{"compound": "cotunnite-type strontium hydride", "method": "DFT (r2SCAN)", "elastic constant (C44) [GPa]": 22.7, "elastic constant (C55) [GPa]": 29.5, "elastic constant (C66) [GPa]": 26.4}
{"compound": "triclinic YCuW2O8 (yttrium copper tungsten oxide)", "space_group": "P-1", "method": "DFT (r2SCAN)", "elastic constant (C24) [GPa]": 5.4, "elastic constant (C25) [GPa]": 11.6, "elastic constant (C26) [GPa]": -39.5, "elastic constant (C34) [GPa]": 5.4, "elastic constant (C35) [GPa]": -13.7, "elastic constant (C36) [GPa]": -21.1}
{"compound": "monoclinic Sc-Zr-Ni compound Sc2Zr3Ni2", "space_group": "C2/m", "method": "DFT (r2SCAN)", "elastic constant (C11) [GPa]": 123, "elastic constant (C12) [GPa]": 71.3, "elastic constant (C13) [GPa]": 74.5, "elastic constant (C22) [GPa]": 149, "elastic constant (C23) [GPa]": 73.4, "elastic constant (C33) [GPa]": 136}
{"compound": "rhombohedral Rb3Au3Sb2 (rubidium gold antimonide)", "space_group": "R-3m", "method": "r2SCAN+rVV10", "elastic constant (C11) [GPa]": 33.8, "elastic constant (C12) [GPa]": 13.1, "elastic constant (C13) [GPa]": 15.9, "elastic constant (C33) [GPa]": 48.4, "elastic constant (C44) [GPa]": 10.7, "elastic constant (C14) [GPa]": -5.7}